DFT results

amorphous InGaZnO4 of low density (5.53 g/cm³), O atom (bonded to 3 In; to 3 In and 1 Zn without the defect; 2.47 Å from the defect) at an O vacancy holding one H (charge -1; as H on metal; the missing O was bonded to 4 In; nearest metals In at 1.9 Å, In at 2.0 Å, In at 2.5 Å, In at 2.7 Å and Ga at 3.6 Å) | DFT-r2SCAN (remark: not checked against measurements; a learned potential made the glass; metals trap two of the electrons, and in HSE06 such forms are almost never as stable as charge +1; includes a lasting rearrangement of the glass; without the cell's charged background, about 0.2 eV higher per unit of positive charge; with the core hole its sign may differ) | initial-state O 1s binding-energy shift (relative to its element's mean in the defect-free film) -0.34 eV | initial-state O 1s binding-energy shift (relative to the same atom without the defect) 0.02 eV